amorphous Ga-Zn mixed oxide with a molar Ga-to-Zn ratio of 1:2, Zn atom (bonded to 4 O; 3.31 Å from the defect) at an O vacancy (charge +2; the missing O was bonded to 1 Ga and 2 Zn; nearest metals Zn at 2.3 Å, Zn at 2.6 Å, Ga at 2.9 Å, Zn at 3.1 Å and Zn at 3.1 Å); LAK on r2SCAN geometries (remark: such values missed their lab check; a learned potential made the glass); C_Q (e²qQ/h) of ⁶⁷Zn 19.5 MHz